Calculated properties

Q: What does DFT (r2SCAN) give for Sr2LaCu3O6 (P4/mmm)?
A: The nearest neighbours (Cu–O) is 1.79 Å, the nearest neighbours (La–O) is 2.51 Å and the nearest neighbours (Sr–O) is 2.74 Å.

Q: What does DFT (r2SCAN) give for Mg2Rh2B (Cmmm)?
A: The nearest neighbours (Rh–B) is 2.04 Å and the nearest neighbours (Mg–B) is 2.39 Å.

Q: What does DFT (r2SCAN) give for YCuZnGe2 (I-4m2)?
A: The nearest neighbours (Ge–Ge) is 2.47 Å, the nearest neighbours (Cu–Ge) is 2.48 Å, the nearest neighbours (Zn–Ge) is 2.48 Å and the nearest neighbours (Y–Ge) is 3.12 Å.

Task: estimate the DFT (r2SCAN) result for MgVRh (I4/mmm).
Answer: nearest neighbours (V–Rh) 2.53 Å and nearest neighbours (Mg–Rh) 2.76 Å

Q: What does DFT (r2SCAN) give for HfVAl (Cmcm)?
A: The nearest neighbours (V–Al) is 2.64 Å and the nearest neighbours (Hf–V) is 2.78 Å.

Q: What does DFT (r2SCAN) give for BaCaAu4In2 (R-3m)?
A: The nearest neighbours (Au–In) is 2.83 Å, the nearest neighbours (Ca–Au) is 3.00 Å and the nearest neighbours (Ba–Au) is 3.44 Å.

Task: estimate the DFT (r2SCAN) result for Ni2FeGa (P4/mmm).
Answer: nearest neighbours (Ni–Fe) 2.52 Å and nearest neighbours (Ni–Ga) 2.52 Å

Q: What does r2SCAN+rVV10 give for RbBeAs (C2/m)?
A: The nearest neighbours (Be–As) is 2.21 Å and the nearest neighbours (Rb–Be) is 3.33 Å.

Q: What does DFT (r2SCAN) give for Sr2MgAg3Ge4 (P-4m2)?
A: The nearest neighbours (Ag–Ge) is 2.58 Å, the nearest neighbours (Mg–Ge) is 2.72 Å and the nearest neighbours (Sr–Ag) is 3.37 Å.

Task: estimate the DFT (r2SCAN) result for NiFeSe4 (P21/c).
Answer: nearest neighbours (Fe–Se) 2.40 Å and nearest neighbours (Ni–Se) 2.49 Å

Q: What does DFT (r2SCAN) give for Y3CoSn2 (Pnma)?
A: The nearest neighbours (Co–Sn) is 2.64 Å and the nearest neighbours (Y–Co) is 2.93 Å.

Q: What does r2SCAN+rVV10 give for Co2TaTe3 (P21/m)?
A: The nearest neighbours (Co–Co) is 2.51 Å, the nearest neighbours (Co–Te) is 2.55 Å and the nearest neighbours (Co–Ta) is 2.60 Å.

Q: What does DFT (r2SCAN) give for Rb2KTbF6 (P21/c)?
A: The nearest neighbours (Tb–F) is 2.19 Å, the nearest neighbours (K–F) is 2.59 Å and the nearest neighbours (Rb–F) is 2.79 Å.

Q: What does DFT (r2SCAN) give for Mg2PdIn2 (I4/mmm)?
A: The nearest neighbours (Mg–Pd) is 2.73 Å and the nearest neighbours (In–In) is 3.14 Å.

Q: What does r2SCAN+U give for Zn2MnF6 (R3)?
A: The nearest neighbours (Zn–F) is 2.00 Å and the nearest neighbours (Mn–F) is 2.07 Å.

Task: estimate the DFT (r2SCAN) result for Sr5AgZn4 (P4/mmm).
Answer: nearest neighbours (Sr–Zn) 3.36 Å and nearest neighbours (Sr–Ag) 3.38 Å

Task: estimate the r2SCAN+rVV10 result for C32H22CuN8O4S4 (P1).
Answer: nearest neighbours (C–H) 1.08 Å, nearest neighbours (C–N) 1.16 Å, nearest neighbours (O–N) 1.23 Å, nearest neighbours (C–C) 1.38 Å, nearest neighbours (C–S) 1.72 Å and nearest neighbours (Cu–S) 2.26 Å

Task: estimate the DFT (r2SCAN) result for TiRh3Ga2 (P4/mmm).
Answer: nearest neighbours (Rh–Ga) 2.59 Å and nearest neighbours (Ti–Rh) 2.70 Å

Task: estimate the DFT (r2SCAN) result for Eu2OsH6 (Fm-3m).
Answer: nearest neighbours (Os–H) 1.73 Å and nearest neighbours (Eu–H) 2.66 Å

Q: What does DFT (r2SCAN) give for Mg2Pd2Si (C2/c)?
A: The nearest neighbours (Pd–Si) is 2.38 Å and the nearest neighbours (Mg–Pd) is 2.77 Å.

Task: estimate the DFT (r2SCAN) result for La4COS2 (P2/m).
Answer: nearest neighbours (La–C) 2.65 Å, nearest neighbours (La–O) 2.68 Å and nearest neighbours (La–S) 2.94 Å

Task: estimate the DFT (r2SCAN) result for Pr2Zn5Pb (Cmcm).
Answer: nearest neighbours (Zn–Zn) 2.54 Å, nearest neighbours (Zn–Pb) 2.72 Å and nearest neighbours (Pr–Zn) 3.12 Å

Task: estimate the DFT (r2SCAN) result for TiRhPdGa (I-4m2).
Answer: nearest neighbours (Rh–Ga) 2.69 Å, nearest neighbours (Ti–Pd) 2.69 Å and nearest neighbours (Ti–Rh) 2.69 Å

Task: estimate the DFT (r2SCAN) result for CsKGa2H8 (R-3).
Answer: nearest neighbours (Ga–H) 1.58 Å, nearest neighbours (K–H) 2.74 Å and nearest neighbours (Cs–H) 3.21 Å

Q: What does r2SCAN+U+rVV10 give for Fr2MoI6 (Fm-3m)?
A: The nearest neighbours (Mo–I) is 2.83 Å and the nearest neighbours (Fr–I) is 4.07 Å.

Q: What does DFT (r2SCAN) give for NaLi2NpO4 (Cm)?
A: The nearest neighbours (Np–O) is 1.95 Å, the nearest neighbours (Li–O) is 2.09 Å and the nearest neighbours (Na–O) is 2.27 Å.

Q: What does r2SCAN+U give for FeInF3 (I4/mcm)?
A: The nearest neighbours (Fe–F) is 2.01 Å and the nearest neighbours (In–F) is 2.93 Å.

Q: What does r2SCAN+U give for Cu3CrF8 (C2)?
A: The nearest neighbours (Cr–F) is 1.89 Å and the nearest neighbours (Cu–F) is 1.91 Å.

Task: estimate the DFT (r2SCAN) result for GaGeF5 (Immm).
Answer: nearest neighbours (Ga–F) 1.86 Å and nearest neighbours (Ge–F) 2.12 Å

Q: What does r2SCAN+rVV10 give for Ba5SiBi2 (Pnma)?
A: The nearest neighbours (Ba–Si) is 3.23 Å and the nearest neighbours (Ba–Bi) is 3.60 Å.

Task: estimate the DFT (r2SCAN) result for YNb2Co9 (R-3m).
Answer: nearest neighbours (Co–Co) 2.38 Å, nearest neighbours (Nb–Co) 2.79 Å and nearest neighbours (Y–Co) 2.79 Å

Task: estimate the DFT (r2SCAN) result for TiWMn2 (Fm-3m).
Answer: nearest neighbours (Ti–Mn) 2.57 Å and nearest neighbours (W–Mn) 2.57 Å